When an In atom (neighbours O at 2.05, 2.12, 2.14 and 2.22 Å; nearest metal Zn at 3.01 Å; 1.94 Å from the defect) with the most spin in its sphere at an O vacancy (charge +1; the missing O was bonded to 3 In; nearest metals In at 1.9 Å, In at 2.0 Å, In at 2.2 Å, Zn at 3.1 Å and In at 3.2 Å) in am-InGaZnO4 is calculated with HSE06 on r2SCAN geometries (remark: a learned potential made the glass; it may ionize in a larger cell; this form is never the stable one in HSE06), the net s spin on the atom (in its PAW sphere) is 0.109 electrons, the net p spin on the atom (in its PAW sphere) is 0.060 electrons and the net d spin on the atom (in its PAW sphere) is 0.011 electrons.